Calculated properties

Crystal  Space group  Theory  Result
CuZn4(TeO3)4Cl2  P-1  r2SCAN meta-GGA  sizes of spin moments (with spin-orbit coupling, Cu) 0.66 μB
AuVTe4  P2/m  r2SCAN+rVV10  sizes of spin moments (with spin-orbit coupling, V) 2.06 μB
LaCrSbO6  Cc  r2SCAN+U  sizes of spin moments (with spin-orbit coupling, Cr) 1.68 μB
Zr2Co2Ir  Immm  r2SCAN meta-GGA  sizes of spin moments (with spin-orbit coupling, Co) 0.68 μB